Computed values

reaction Ru(C6H6)(chd)(g) + Al(CH3)3(g) → RuAl(s) + 37/18 C6H6(g) + 8/3 CH4(g), chd: 1,3-cyclohexadiene by rev-vdW-DF2 (remark: this method missed its lab check, putting depositions too far uphill) -> ΔE_elec of reaction -3.95 eV, free energy change of the reaction at 200 °C, 1 bar of each gas -5.40 eV, free energy change of the reaction at 300 °C, 1 bar of each gas -5.69 eV, free energy change of the reaction at 400 °C, 1 bar of each gas -5.97 eV
reaction Co(iPr-dad)2* → Co(iPr-dad)* + iPr-dad* on Si-terminated CoSi2(111) precovered with 5.4 Cl per nm², 1.49 nm² cell, iPr-dad: 1,4-diisopropyl-1,4-diazabutadiene by harmonic transition-state theory on RPBE//rev-vdW-DF2 (remark: DFT didn't follow the whole path; may be too fast, as any rise to the separated fragments isn't counted; the reactant is unbound in this method, so this means little) -> base-10 logarithm of the forward reaction rate constant in s⁻¹ at 200 °C -6.1, base-10 logarithm of the forward reaction rate constant in s⁻¹ at 300 °C -2.7, base-10 logarithm of the forward reaction rate constant in s⁻¹ at 400 °C -0.2
scission of surface-bound Rh(CO)2 into surface-bound Rh(CO) and CO on Rh(100) by harmonic transition-state theory on rev-vdW-DF2 (remark: this method missed its lab check on barriers; an earlier saddle may be higher) -> base-10 logarithm of the forward reaction rate constant in s⁻¹ at 200 °C 10.3, base-10 logarithm of the forward reaction rate constant in s⁻¹ at 300 °C 10.6, base-10 logarithm of the forward reaction rate constant in s⁻¹ at 400 °C 10.8, base-10 logarithm of the per-site reverse rate constant in s⁻¹ at 300 °C and unit coverages 11.8
hexagonal AlN in P63mc, No. 186, V_N at the perfect basal screw dislocation, Burgers vector 1/3⟨11-20⟩, line along ⟨11-20⟩, core structure: shuffle set, in the middle of a six-membered ring, one defect per 12.4 Å of line by HSE06 on r2SCAN geometries (remark: not checked against measurements) -> ground-state charge of the core-segregated defect with EF at the middle of the band gap 1 e, equilibrium charge state q in the bulk for EF = E_VBM + Eg/2 1 e, (+3/+1) transition level above the bulk valence band maximum for the defect at the dislocation core 1.70 eV, (+1/0) transition level above the bulk valence band maximum for the defect at the dislocation core 3.45 eV, (0/-1) transition level above the bulk valence band maximum for the defect at the dislocation core 3.74 eV, (-1/-2) transition level above the bulk valence band maximum for the defect at the dislocation core 5.09 eV
a-In–Ga–Zn–O with cation ratio In:Ga:Zn = 1:2:1, Zn atom (bonded to 4 O; 3.92 Å from the defect) at an O vacancy (charge 0; the missing O was bonded to 2 In and 1 Ga; nearest metals Zn at 1.5 Å, Ga at 1.8 Å, In at 2.2 Å, In at 2.4 Å and In at 3.7 Å) by LAK on r2SCAN geometries (remark: such values missed their lab check; a learned potential made the glass) -> zinc-67 quadrupolar coupling C_Q 17.3 MHz
a-In–Ga–Zn–O with cation ratio In:Ga:Zn = 1:3:2, Ga atom (bonded to 4 O; 3.80 Å from the defect) at an O vacancy with one H 3.9 Å away (charge -1; as H on metal; the missing O was bonded to 1 Ga and 3 Zn; the metals nearest to the vacant site are Ga at 1.6 Å, Zn at 1.6 Å, Ga at 2.0 Å, Ga at 3.2 Å and Ga at 3.3 Å) by r²SCAN (remark: not checked against measurements; a learned potential made the glass; it may ionize in a larger cell; metals trap two of the electrons, and in HSE06 such forms are almost never as stable as charge +1; without the cell's charged background, about 0.2 eV higher per unit of positive charge; with the core hole its sign may differ) -> initial-state contribution to the Ga 1s binding energy shift from the average over Ga atoms in the defect-free film 0.05 eV, Ga 1s binding energy shift without final-state effects, relative to the same atom in the absence of the defect -0.03 eV
Ru(0001), with a quarter layer of O in hcp hollows (2×2), C atom (bonded to 3 H and N; one of 4 alike) of intact adsorbed Mo(NtBu)2(NMe2)2, coverage 0.57 per nm² by PBEsol ΔSCF on r2SCAN+rVV10 geometries (remark: not checked against measurements) -> core-level C 1s binding-energy shift (relative to C bonded to 3 H and N in gaseous Mo(NtBu)2(NMe2)2, after adding the adsorbate-free surface's work function) -0.72 eV
fluorine substituting for oxygen in amorphous indium gallium zinc oxide (In:Ga:Zn = 1:1:2), at an O site with original bond lengths of 1.84 and 1.88 Å (Ga–O) and 1.97 Å (Zn–O) by r²SCAN (remark: a learned potential made the glass; not checked against measurements; one site in one model; includes a lasting rearrangement of the glass) -> Fermi level, counted upwards from the conduction band minimum, at which the ion takes two electrons and parts into a neutral O vacancy and a distant ion (charge +1) 0.73 eV
heavily doped AlSb (F-43m) with 3.12% substitution of Sb by S ([S] = 5.4×10²⁰ cm⁻³), periodic doping, neutral charge state, lattice vectors held at pristine r2SCAN+rVV10 values, SOC off by r²SCAN (remark: not checked against measurements; its carriers are neither clearly free nor bound; the conduction band edge is ill-defined) -> shift of the lowest split CBM level upon doping -0.162 eV, Bloch spectral weight of the lowest-lying level of the split CB edge 35 %, ΔE of the second-lowest split CBM level (doped minus undoped) 0.043 eV, spectral weight of the second-lowest level of the split conduction band edge 61 %
bare m-HfO2(-111), reaction Sn(NMe2)4 → Sn(NMe2)3* + NMe2* (dissociative adsorption), 1.31 nm² simulation cell by ωB97M-V//r2SCAN+rVV10 (remark: not checked against measurements) -> adsorption energy prior to reaction, negative for binding -3.61 eV, energy of the product relative to the separated reactants -3.10 eV, energy of reaction from isolated reactants to product, at the best site identified -3.84 eV
Al2O3 on cation-terminated In0.5Ga0.5As(001), added Si atom (bonded to 1 O at 1.70 Å and 1 As at 2.50 Å with an angle of 103°; 0.2 Å into the In0.5Ga0.5As from the interface) at a Ga dangling bond (backed by two As and one O) with Si in place of the Ga (charge 0; 0.2 Å into the In0.5Ga0.5As from the interface) in a stack by HSE06 ΔSCF (remark: atoms' shifts narrowly missed their lab check; one small model of the interface; the alloy is an ordered stand-in) -> Si 2p core-level energy below the In0.5Ga0.5As valence band maximum, with one-point calibration to experiment 100.26 eV
Ag in Fm-3m, In-Mn pair (In on Ag's site and Mn on Ag's site), 108-site supercell by PBEsol on rescaled r2SCAN geometries (remark: the same calculation in r2SCAN missed its lab check on indium's pairs in Cu and Ag) -> binding energy Eb in the most energetically favorable arrangement identified (positive values indicate attraction) 0.001 eV